Calculated properties

We ran HSE06 on GdRbSeS in No. 160 and found that its calculated least direct gap is 2.98 eV.
We ran HSE06 on CuK2RbF6 in No. 14 and found that its calculated least direct gap is 4.32 eV.
When Sr(BrO3)2 in Cc is calculated with HSE06, the calculated least direct gap is 6.07 eV and the calculated band gap with spin-orbit coupling is 6.00 eV.
When Ca3La2PuN6 in C2/m is calculated with HSE06, the calculated least direct gap is 1.68 eV.
We ran HSE06 on Ru2AgRbO8 in No. 12 and found that its calculated least direct gap is 0.93 eV.
When C3H3N3O2 in P21/c is calculated with HSE06, the calculated least direct gap is 3.39 eV and the calculated band gap with spin-orbit coupling is 3.38 eV.
We ran HSE06 on Rb2PH in No. 62 and found that its calculated least direct gap is 1.92 eV and its calculated band gap with spin-orbit coupling is 1.90 eV.
We ran HSE06 on YInTeS in R3m and found that its calculated least direct gap is 2.35 eV, its calculated band gap with spin-orbit coupling is 1.23 eV and its calculated least direct gap with spin-orbit coupling is 2.28 eV.
When Rb3PmHo2Se6 in C2/m is calculated with r2SCAN+rVV10 (remark: 4f levels left out), the calculated least direct gap is 2.67 eV.
We ran HSE06 on Na3Tl3CdCl8 in R-3m and found that its calculated least direct gap is 4.28 eV, its calculated band gap with spin-orbit coupling is 3.67 eV and its calculated least direct gap with spin-orbit coupling is 4.09 eV.
When LiAg2PdCl6 in P1 is calculated with HSE06, the calculated least direct gap is 1.74 eV.
We ran r2SCAN on InCdF5 in No. 15 and found that its calculated least direct gap is 4.08 eV.
We ran HSE06 on ScCdRbCl6 in No. 163 and found that its calculated least direct gap is 5.27 eV and its calculated band gap with spin-orbit coupling is 5.25 eV.
We ran HSE06 on MnCa2Te3 in No. 63 and found that its calculated least direct gap is 2.40 eV and its calculated band gap with spin-orbit coupling is 2.00 eV.
When Li2NiZrO4 in I-4m2 is calculated with r2SCAN+U, the calculated least direct gap is 3.64 eV.
When NdLa2Rb3Te6 in No. 12 is calculated with HSE06 (remark: 4f levels left out), the calculated least direct gap is 2.55 eV.
When Mn2Ca11N10 in No. 8 is calculated with HSE06, the calculated least direct gap is 1.54 eV.
When Cr2HgBaO8 in No. 148 is calculated with HSE06, the calculated least direct gap is 3.58 eV, the calculated band gap with spin-orbit coupling is 3.47 eV and the calculated least direct gap with spin-orbit coupling is 3.54 eV.
When Pa2Na2O5Cl2 in No. 139 is calculated with r2SCAN, the calculated least direct gap is 3.33 eV and the calculated band gap with spin-orbit coupling is 2.49 eV.
When FeMnSe2 in No. 115 is calculated with HSE06, the calculated least direct gap is 1.95 eV.
We ran HSE06 on CdHg2GeF6 in No. 12 and found that its calculated least direct gap is 3.34 eV, its calculated band gap with spin-orbit coupling is 3.16 eV and its calculated least direct gap with spin-orbit coupling is 3.30 eV.
When C14H10O2N2Cl2 in No. 2 is calculated with HSE06, the calculated least direct gap is 2.72 eV and the calculated band gap with spin-orbit coupling is 2.60 eV.
When CaGe3Se4 in No. 6 is calculated with HSE06, the calculated least direct gap is 1.01 eV and the calculated band gap with spin-orbit coupling is 0.96 eV.
We ran HSE06 on PtSr2Rb3O6 in No. 12 and found that its calculated least direct gap is 1.27 eV.
When Mg7Ba2H18 in No. 2 is calculated with HSE06, the calculated least direct gap is 5.11 eV and the calculated band gap with spin-orbit coupling is 4.89 eV.
When C10H7N3S2 in No. 11 is calculated with HSE06, the calculated least direct gap is 3.28 eV and the calculated band gap with spin-orbit coupling is 3.28 eV.
When Na2CN2 in No. 12 is calculated with HSE06, the calculated least direct gap is 4.72 eV and the calculated band gap with spin-orbit coupling is 4.52 eV.
We ran HSE06 on LiCO2Br in Pmmn and found that its calculated least direct gap is 5.64 eV and its calculated band gap with spin-orbit coupling is 5.57 eV.
When CmMnSbO in P4/nmm is calculated with HSE06, the calculated least direct gap is 1.33 eV.
When ZrMn2Sr3O9 in No. 164 is calculated with HSE06, the calculated least direct gap is 3.32 eV.
When Al3TbCl12 in No. 151 is calculated with HSE06 (remark: 4f levels left out), the calculated least direct gap is 5.65 eV.
When K2Ca2C3O9 in No. 146 is calculated with HSE06, the calculated least direct gap is 6.72 eV and the calculated band gap with spin-orbit coupling is 6.72 eV.